When Fr$_{2}$NaAcBr$_{6}$ [Fm$\bar{3}$m] is calculated with r²SCAN+rVV10, the volume is 39.6 Å³ per atom.
We ran r²SCAN+rVV10 on La2YScTe4 [P2/m] and found that its volume is 30.3 Å³ per atom.
When Y$_{2}$RuGe [P2$_{1}$/m] is calculated with r²SCAN, the volume is 22.3 Å³ per atom.
We ran r²SCAN on Sc2Pd6B [R-3m] and found that its volume is 15.0 Å³ per atom.
When K2LiScP2 [Ibam] is calculated with r²SCAN+rVV10, the volume is 25.1 Å³ per atom.
We ran r²SCAN on Li$_{4}$Pu$_{3}$AsS$_{8}$ [R$\bar{3}$m] and found that its volume is 20.6 Å³ per atom.
When SbTeCl [P3m1] is calculated with r²SCAN+rVV10, the volume is 31.1 Å³ per atom.
We ran r²SCAN on LaCuON [P4/nmm] and found that its volume is 14.4 Å³ per atom.